* monoclinic MoWMn2Co4P4 in Pm, #6: GGA-PBEsol atomic volume 11.4 Å³ per atom
* trigonal CdMnTe2 in P-3m1, #164: HSEsol maximum site-projected spin moment 4.473 Bohr magnetons